{"formula": "gas-phase dissociative ionization e⁻ + ZnH(NHtBu) → Zn(NHtBu)⁺ + H + 2 e⁻", "xc": "B2GP-PLYP-D3(BJ)//ωB97X-D3(BJ)", "remark": "not checked against measurements", "thermochemical threshold at 0 K [eV]": 10.71}
{"formula": "reaction FeCl(CO)2(g) + e⁻ → FeCl(CO)(g) + CO⁺(g) + 2e⁻", "xc": "CCSD(T)//ωB97X-D3(BJ)", "remark": "not checked against measurements; a ground state's spin is unsure", "thermochemical threshold at 0 K [eV]": 14.71}
{"formula": "gas-phase dissociative electron attachment e⁻ + PMe2Ph → PMePh⁻ + CH3", "xc": "B2GP-PLYP-D3(BJ)//ωB97X-D3(BJ)", "remark": "not checked against measurements", "thermochemical threshold at 0 K [eV]": 1.66}
{"formula": "electron-impact ion-pair formation from gas-phase As(CF3)2 yielding rearranged As(CF3)⁺ and the CF3⁻ anion", "xc": "B2GP-PLYP-D3(BJ)//ωB97X-D3(BJ)", "remark": "not checked against measurements", "thermochemical threshold at 0 K [eV]": 9.33}
{"formula": "electron-impact ion-pair formation from gas-phase WOF giving WO⁺ and F⁻", "xc": "PBE0-D3(BJ)//ωB97X-D3(BJ)", "remark": "not checked against measurements", "thermochemical threshold at 0 K [eV]": 10.50}
{"formula": "YF + O⁻ channel of DEA to gaseous YOF", "xc": "PBE0-D3(BJ)//ωB97X-D3(BJ)", "remark": "not checked against measurements", "thermochemical threshold at 0 K [eV]": 4.86}
{"formula": "gas-phase dissociative electron attachment e⁻ + GeMeF3 → GeF3 + CH3⁻", "xc": "PBE0-D3(BJ)//ωB97X-D3(BJ)", "remark": "not checked against measurements", "thermochemical threshold at 0 K [eV]": 3.65}
{"formula": "the gas-phase dissociative electron attachment e⁻ + BFCl2 → BCl2⁻ + F", "xc": "r²SCAN-D4//ωB97X-D3(BJ)", "remark": "not checked against measurements", "thermochemical threshold at 0 K [eV]": 5.83}
{"formula": "gas-phase ion-pair formation e⁻ + AlCl(OtBu) → Al(OtBu)⁺ + Cl⁻ + e⁻", "xc": "B2GP-PLYP-D3(BJ)//ωB97X-D3(BJ)", "remark": "not checked against measurements", "thermochemical threshold at 0 K [eV]": 7.87}
{"formula": "gas-phase dissociative ionization e⁻ + ZnMe2(py) → ZnMe2 + pyridine⁺ + 2 e⁻", "case": "py: pyridine", "xc": "B2GP-PLYP-D3(BJ)//ωB97X-D3(BJ)", "remark": "not checked against measurements", "thermochemical threshold at 0 K [eV]": 9.53}
{"formula": "gas-phase dissociative electron attachment e⁻ + Si(O)Me2 → SiMe2 + O⁻", "xc": "CCSD(T)//ωB97X-D3(BJ)", "remark": "not checked against measurements", "thermochemical threshold at 0 K [eV]": 5.15}
{"formula": "gas-phase dissociative electron attachment e⁻ + SnH2(NMe2) → SnH2⁻ + NMe2", "xc": "ωB97M-V//ωB97X-D3(BJ)", "remark": "not checked against measurements", "thermochemical threshold at 0 K [eV]": 0.41}
{"formula": "the gas-phase dissociative ionization e⁻ + WO(OMe) → W(OMe) + O⁺ + 2 e⁻", "xc": "CCSD(T)//ωB97X-D3(BJ)", "remark": "not checked against measurements; a ground state's spin is unsure", "thermochemical threshold at 0 K [eV]": 21.19}
{"formula": "gas-phase ion-pair formation e⁻ + (SiMeCl2)2 → CH3SiClSiCl2CH3⁺ (rearranged) + Cl⁻ + e⁻", "case": "parent molecule: 1,1,2,2-tetrachloro-1,2-dimethyldisilane", "xc": "CCSD(T)//ωB97X-D3(BJ)", "remark": "not checked against measurements", "thermochemical threshold at 0 K [eV]": 8.02}
{"formula": "the gas-phase dissociative ionization e⁻ + SiF3(Me-amd) → SiF3⁺ + Me-amd + 2 e⁻", "case": "Me-amd: N,N'-dimethylacetamidinato", "xc": "B2GP-PLYP-D3(BJ)//ωB97X-D3(BJ)", "remark": "not checked against measurements", "thermochemical threshold at 0 K [eV]": 13.88}
{"formula": "the gas-phase dissociative electron attachment e⁻ + PbBr2 → PbBr⁻ + Br", "xc": "CCSD(T)//ωB97X-D3(BJ)", "remark": "not checked against measurements", "thermochemical threshold at 0 K [eV]": 1.54}
{"formula": "gas-phase dissociative ionization e⁻ + YCl2(OiPr) → YCl2⁺ + OiPr + 2 e⁻", "xc": "B2GP-PLYP-D3(BJ)//ωB97X-D3(BJ)", "remark": "not checked against measurements", "thermochemical threshold at 0 K [eV]": 11.77}
{"formula": "gas-phase dissociative electron attachment e⁻ + dmp → (CH3)2NCH2CH2CH⁻ + H", "case": "parent molecule: 3-dimethylaminopropyl radical", "xc": "CCSD(T)//ωB97X-D3(BJ)", "remark": "not checked against measurements", "thermochemical threshold at 0 K [eV]": 3.94}
{"formula": "gas-phase dissociative ionization e⁻ + Sn(OtBu)3 → Sn(OtBu)2⁺ + OtBu + 2 e⁻", "xc": "r²SCAN-D4//ωB97X-D3(BJ)", "remark": "not checked against measurements", "thermochemical threshold at 0 K [eV]": 9.71}
{"formula": "gas-phase dissociative ionization e⁻ + BH2(OtBu) → BH(OtBu) + H⁺ + 2 e⁻", "xc": "PBE0-D3(BJ)//ωB97X-D3(BJ)", "remark": "not checked against measurements", "thermochemical threshold at 0 K [eV]": 17.83}
{"formula": "electron-impact ion-pair formation from gas-phase SiH2(CF3) giving SiH(CF3)⁺ and H⁻", "xc": "B2GP-PLYP-D3(BJ)//ωB97X-D3(BJ)", "remark": "not checked against measurements", "thermochemical threshold at 0 K [eV]": 11.78}
{"formula": "gas-phase ion-pair formation e⁻ + SnH3(SiMe3) → SnH2(SiMe3)⁺ + H⁻ + e⁻", "xc": "B2GP-PLYP-D3(BJ)//ωB97X-D3(BJ)", "remark": "not checked against measurements", "thermochemical threshold at 0 K [eV]": 9.11}
{"formula": "the gas-phase dissociative ionization e⁻ + SnMe(SiH3) → SnMe⁺ + SiH3 + 2 e⁻", "xc": "CCSD(T)//ωB97X-D3(BJ)", "remark": "not checked against measurements", "thermochemical threshold at 0 K [eV]": 8.95}
{"formula": "gas-phase dissociative ionization e⁻ + SiMe2(iBu) → SiMe(iBu) + CH3⁺ + 2 e⁻", "xc": "CCSD(T)//ωB97X-D3(BJ)", "remark": "not checked against measurements", "thermochemical threshold at 0 K [eV]": 12.44}